copper(I) tetracyanoborate (CuBC4N4) in No. 215, -3% [001] uniaxial strain by hybrid DFT (HSE06) -> calculated direct gap Eg,dir 4.906 eV, ΔE vs. the undeformed cell 0.673 meV atom⁻¹, uniaxial normal stress (compression negative) -0.460 GPa
InGaAlP3 in P63mc by hybrid DFT (HSE06) -> calculated direct gap Eg,dir 1.890 eV